At the HSE06 on r2SCAN geometries level, the hexagonal stacking inclusion, four layers thick, on (111) in GaP (F-43m, no. 216) (both faces together, repeated every 50 Å) (remark: not checked against measurements) shows a calculated band gap of the perfect crystal of 2.258 eV.
According to TASK on r2SCAN geometries, the hexagonal stacking inclusion, four layers thick, on (111) in CdTe (F-43m, no. 216) (both faces together, repeated every 61 Å) (remark: not checked against measurements) has a calculated band gap of the perfect crystal of 1.985 eV.
According to TASK on r2SCAN geometries, the I1 stacking fault on (0001) in InN (P63mc) (under 3% compressive strain along the plane's normal, counting the work against that constant stress, repeated every 47 Å) (remark: not checked against measurements) has a calculated band gap of the perfect crystal of 0.719 eV.
According to DFT (r2SCAN), the prismatic stacking fault on (11-20) in AlN (P63mc) (with a shift of 1/2[1-101], repeated every 30 Å) (remark: not checked against measurements) has a calculated band gap of the perfect crystal of 4.906 eV.
According to TASK on r2SCAN geometries, the three-layer (111) twin lamella in InSb (F-43m, no. 216) (both faces together, repeated every 57 Å) (remark: not checked against measurements) has a calculated band gap of the perfect crystal of 0.391 eV.
According to TASK on r2SCAN geometries, the I3 (T2) stacking fault on (0001) in GaN (P63mc) (repeated every 52 Å) (remark: not checked against measurements) has a calculated band gap of the perfect crystal of 3.110 eV.
According to TASK on r2SCAN geometries, the intrinsic-type stacking fault on the (111) plane of AlAs (F-43m, no. 216) (under 3% compressive strain along the plane's normal, counting the work against that constant stress, repeated every 45 Å) (remark: not checked against measurements) has a calculated band gap of the perfect crystal of 2.180 eV.
According to HSE06 on r2SCAN geometries, the coherent (111) twin boundary in BN (F-43m, no. 216) (a rotation twin, repeated every 36 Å) (remark: not checked against measurements) has a calculated band gap of the perfect crystal of 5.789 eV.